Computed values

- RbMgBiCl6 in No. 149, neutral H_i, 27-atom simulation cell: M08-SO calculated E_LUMO − E_HOMO 4.116 eV, net spin magnetic moment per cell 1 μ_B, largest local spin magnetic moment μ_spin 0.500 μ_B